DFT results

amorphous InGaZnO4 (cooled at 270 K/ps), O atom (bonded to 3 In and 1 Ga; 3.59 Å from the defect) at an O vacancy (charge 0; the missing O was bonded to 2 In and 1 Ga; nearest metals Ga at 1.7 Å, In at 2.0 Å, In at 2.5 Å, Zn at 2.9 Å and In at 3.0 Å) by r2SCAN meta-GGA (remark: such values missed their lab check; a learned potential made the glass) -> ¹⁷O quadrupole coupling constant (C_Q) 1.27 MHz, electric-field-gradient (EFG) asymmetry η 0.75